First-principles data

rev-vdW-DF2 run on CuSnO2 (#99), atomically thin sheet, 1 ML (remark: doubtful) finished: E_vac − E_F = 5.24 eV
HSE06@PBE run on SnSeS, slab cut parallel to the (110) plane, ≈8-Å-thick layer, film plane {100} in the underlying cubic frame finished: electron affinity χ = 4.87 eV